Within DFT-HSE06, ordered K0.5Na0.5F [Fd-3m] is found to have a theoretical E_g of 8.43 eV.

Within DFT-HSE06, Se2IBr2Cl [R3] is found to have a theoretical E_g of 2.55 eV.

Within DFT-r2SCAN, AlTi2ZrSi [I4/mmm] is found to have a theoretical E_g of 0.00 eV.

BiPb2AgTe4 [Cmmm] was studied in DFT-HSE06, where its theoretical E_g equals 0.00 eV.